crystal  symmetry  case  functional  remark  calculated energy band gap [eV]  measured
Fr₂Ga₂Bi₂O  C2/m  -  DFT-HSE06  -  0.5  -
ordered Ge₀.₅Si₂.₅C  Pmm2  +1.2% [100] uniaxial strain  HISS  doubtful  0.6  -
cubic perovskite CsHgF₃  -  -3.6% equibiaxial strain in (111), other strain components zero  GW (G0W0@PBE)  -  2.5  -
MgSc₂In  Pmmm  -  DFT-HSE06  -  0.0  -
CdHg3Te4  I-42m  -  MS-PBEl  -  0.0  -
Pt3In4  R-3m  -  DFT (LDA)  -  0.0  -
KNa2As  Fm-3m  -  TASK  -  2.9  -
MgZn₅Te₆  P3m1  (10-10) in-plane biaxial strain of +0.8%  TPSSh  -  2.0  -
ZrNb3S8  P-3m1  -  HSE06+D3(BJ)  -  0.0  -
aluminum nitride (AlN)  P4₂/mnm  under uniaxial strain of +3% in the [110] direction, other dimensions fixed  DD-RSH-CAM  -  5.7  unstrained AlN (wurtzite, P63mc): band gap = 6.2 eV (298 K)
rhombohedral Sb  R-3m  +3% biaxial strain in the (10-10) plane, other dimensions held  DFT-HSE06  -  0.0  unstrained Sb (amorphous): band gap = 0.1 eV
Hf₅Mo  Cmmm  -  r2SCAN+SOC  -  0.0  -